Computed values

When MoRu2Al (Fm-3m) is calculated with LDA, the B0 is 279 GPa.

When ScInN2 (R3m) (at 10 GPa) is calculated with r2SCAN+rVV10, the cell volume per atom is 14.1 A^3/atom.

When WMoC (P3m1) is calculated with r2SCAN (remark: without LO-TO splitting), the highest-frequency Γ mode without LO–TO splitting is 613 cm^-1.

We ran HSEsol on zinc-blende BeTe (P = 2 GPa) and found that its calculated minimum direct energy gap is 4.443 eV. Experiment gives BeTe (F-43m) at ambient pressure a smallest direct gap of 4.2 eV.